Simulation summary

DFT (PBEsol) predicts that rhombohedral Ag$_{2}$TaSbO$_{6}$ (R$\bar{3}$) (+3.6% shear strain between [1-100] and [0001]) has a computed bandgap energy of 1.3 eV. WC gives LiBiPb2O6 (P4/mmm) a computed bandgap energy of 0.0 eV.